According to GGA-PBEsol, GdHO in R-3m (-1.5% (0001) biaxial strain) (remark: doubtful) has an electron effective mass of 3.34 m_e.